First-principles data

RhFe2Mn3As3 (space group Amm2) by r2SCAN meta-GGA -> bulk modulus 136 GPa
Heusler InAg2Ho by r2SCAN meta-GGA -> bulk modulus 89 GPa
SnTe5 (space group P2/m) by r²SCAN+rVV10 -> bulk modulus 39 GPa
AlPtTi2 (space group P4/mmm) by r2SCAN meta-GGA -> bulk modulus 160 GPa